First-principles data

| Crystal | Case | Method | in-plane lateral strain [%] |
|---|---|---|---|
| ordered W0.5Mo0.5S2 | 2D sheet, -0.75% uniaxial strain along a shortest lattice vector | PBE | 0.175 |
| BiInSe3 | sheet, +1.2% uniaxial strain in its plane, at right angles to a shortest lattice vector | PBE | -0.425 |
| ScSb3Se2Te4 | 2D sheet, +1.2% uniaxial strain in its plane, at right angles to a shortest lattice vector | PBE | -0.188 |
| ordered MoSe0.5Te1.5 | 2D sheet, -0.5% uniaxial strain in its plane, at right angles to a shortest lattice vector | PBEsol | 0.106 |